Calculated properties

compound & symmetry & functional & volume [Å³/atom] \\
\hline
Cs2PbSnI4Br2 & Pmmm, no. 47 & GGA-PBEsol & 44.8 \\
SnSi5GeC5 & Pm, no. 6 & PET-MAD-S 1.6 (machine-learned potential) & 12.7 \\